DFT results

formula; symmetry; system; theory; remark; result
(10-10) rhombohedral CuMn surface; R-3m; 4.9 Å film; PBEsol; doubtful; electronic DOS in a window of about ±0.2 eV centered on the Fermi energy 1.390 states/eV per atom
(010) orthorhombic TiHfN surface; Cmmm; 11.2 Å film; PBEsol; -; electronic DOS in a window of about ±0.2 eV centered on the Fermi energy 0.831 states/eV per atom
titanium aluminide (TiAl); -; (110) film, about 8 Å thick ({100} on the underlying cubic axes); PBE; -; electronic DOS in a window of about ±0.2 eV centered on the Fermi energy 1.115 states/eV per atom
TaMoO4; Pm; sheet, 1 layer; rSCAN; -; electronic DOS in a window of about ±0.2 eV centered on the Fermi energy 0.293 states/eV per atom
(11-20) hexagonal MoWC₂ surface; P-6m2; 7.2 Å film; r2SCAN; doubtful; electronic DOS in a window of about ±0.2 eV centered on the Fermi energy 0.363 states/eV per atom
NbP; P-6m2; -; LDA; -; "electronic DOS in a window of about ±0.2 eV centered on the Fermi energy 0.336 states/eV per atom; average band velocity magnitude at EF 2.989 10⁵ m/s"
(100) orthorhombic VYAs₄ surface; Pmn2₁; 7.1 Å film; LDA; -; electronic DOS in a window of about ±0.2 eV centered on the Fermi energy 0.563 states/eV per atom
Au₂La; -; (110) film, about 8 Å thick, with In for the outermost Au; PBEsol; -; electronic DOS in a window of about ±0.2 eV centered on the Fermi energy 0.953 states/eV per atom
hcp Cd; P63/mmc; (0001) surface, 10.6 Å film; PBEsol; doubtful; electronic DOS in a window of about ±0.2 eV centered on the Fermi energy 0.205 states/eV per atom
orthorhombic IrRu₂; Immm; -; PBE; -; "electronic DOS in a window of about ±0.2 eV centered on the Fermi energy 1.003 states/eV per atom; average band velocity magnitude at EF 5.661 10⁵ m/s"
(110) cubic FeCo₂Si surface; Fm-3m; 7.8 Å film; PBEsol; -; "electronic DOS in a window of about ±0.2 eV centered on the Fermi energy 0.619 states/eV per atom; spin polarisation near the Fermi level -17.63 %; maximum site-projected spin moment 2.865 μ_B"
(001) orthorhombic NbTa₂Ge₆ surface; C222; 6.8 Å film; PBE; -; electronic DOS in a window of about ±0.2 eV centered on the Fermi energy 0.953 states/eV per atom